CO2 adsorbed on GaN(0001), with OH on three in four of the top Ga atoms and H2O on the rest, coverage 0.95 per nm², intact
functional: r2SCAN+rVV10
remark: the slab has an unscreened polarization field; the surface is metastable, as it has a lower form; at best metastable, as a reacted form is lower in r2SCAN+rVV10
shortest O-H···O hydrogen bond length, from surface H to acceptor O: 2.08 Å
largest C-O bond length change upon adsorption: 0.003 Å

Ge(100)-(2×1) with one OH and one H on each dimer (OH all on the same side of the row) and adsorbed N₂H₄, molecular adsorption, coverage 0.78 nm⁻²
functional: r2SCAN+rVV10
shortest O-H···N hydrogen bond length, from surface H to acceptor N: 1.74 Å
largest N-H bond length change upon adsorption: 0.008 Å
largest N-N bond length change upon adsorption: 0.004 Å

acetic acid adsorbed on hydroxylated MgO(111), with 13.1 bridging OH per nm², molecular adsorption, coverage 1.09 nm⁻²
functional: r2SCAN+rVV10
shortest O-H···O hydrogen bond length, from the adsorbate's H to the acceptor: 1.37 Å
largest O-H bond length change upon adsorption: 0.126 Å
largest C-O bond length change upon adsorption: -0.044 Å
largest C-C bond length change upon adsorption: 0.010 Å